## In3Na5O4 (#139)
SevenNet-0 (machine-learned potential) results
B_0: 32 GPa